With rev-vdW-DF2, we obtain for Pb4SnS3Se2 [#44] ((100) in-plane biaxial strain of -1%) an energy relative to the unstrained cell of 1.690 meV/atom and a mean in-plane stress, positive in tension of -0.983 GPa.
With r²SCAN, we obtain for Be2Al2Si2P5N [#1] a calculated band gap of 1.25 eV.
Calculations on Ti3Co2Ir3 [#189] (-2.4% strain applied along the [0001] axis) with r²SCAN yield a volume of 13.5 Å³ per atom.
Calculations on InAl3N2As2 [P3m1] (+3.6% shear strain between [1-100] and [11-20]) with LDA yield a density of states within about 0.2 eV of the Fermi level of 0.085 states/eV per atom, an energy relative to the unstrained cell of 2.652 meV/atom and a shear stress of 1.329 GPa.